Simulation summary

Calculations on a regular Hf-O bond near the interface of HfO2 on GaAs(110) (1.8 Å into the amorphous HfO2 from interface 1, the upper (110) face of GaAs against HfO2, total charge 0, reaction: Hf-O + H2 → Hf-H + H-O) with RPBE (remark: one path at one site in one model; not checked against measurements) yield an energy at the top of the minimum-energy path relative to the unreacted neutral site and isolated H2 of 1.94 eV.